First-principles data

[HSE06 hybrid DFT] Sn7Ge2Si5 (R3m), As substituting for Ge (next to 1 Si and 3 Sn), 1 in 6: substitutional energy = 0.48 eV
[optB88-vdW] C14 Laves phase BaMg₂, Ca dopant on a Ba site (Ca(Ba)), 1/12 substitution: electronic density of states near the Fermi level (within about 0.4 eV) = 0.820 states/eV per atom
[DFT (PBEsol)] BaNbP₂O₈ (P3̄m1, trigonal), Si dopant on a P site (Si(P)), dopant: Si, 25%: electronic density of states near the Fermi level (within about 0.4 eV) = 0.284 states/eV per atom
[HSE06 hybrid DFT] Mg₂Sc₂MnS₆, (110)-oriented slab, thickness: approx. 10 Å, indexing: ordered cell, substitution: O for outermost S: maximum atom-resolved spin moment = 4.480 μB